DFT results

Crystal  Space group  Method  Remark  Result
boron subarsenide (B₆As)  -  HSE06+D3  -  ΔHf -0.21 eV/atom
NaAlSi₂O₆ jadeite  -  NEVPT2  -  position of the Cr³⁺ ⁴T_2 absorption band 2.04 eV; Cr³⁺ ⁴T1(F) band energy 3.04 eV
HgCd₂F₆(0001) surface  P3̄m1  r²SCAN+rVV10  -  IE (semilocal DFT) 8.25 eV; χ (semilocal DFT) 5.74 eV
CaAuSb(0001) surface  P6₃/mmc  GGA-PBE  -  specific surface energy 0.59 J/m^2
BaSrAgSi  Pmmn  GGA-PBE  -  volume per atom 32.9 A^3/atom
LaTiSbO₆  P312  r²SCAN+rVV10, averaged at 300 K  -  avg. mh* 7.54 m0
Rb₂Te₂S  Cc  HSE  -  theoretical smallest direct gap 1.44 eV
SrEuO₂  R3̄m  r²SCAN  the magnetic order is undecided  maximum local moment m_max 6.66 Bohr magnetons; volume magnetization μ0M 1.22 T; magnitude of the spin polarisation P at the Fermi energy 89 %; energy of the lowest non-ferromagnetic order relative to the ferromagnetic state 2 meV per magnetic atom